1. oxygen interstitial close to the SiO2/Si3N4 interface, 2.9 Å inside a-Si3N4 from interface 1, Si coordination number 2 (q = +1) and 2 (q = -2): HISS (remark: one site in one model; includes a wider rearrangement of the stack; the same calculation in HSE06 missed its lab check) Et − Ev (0/-2), a-Si3N4 3.58 eV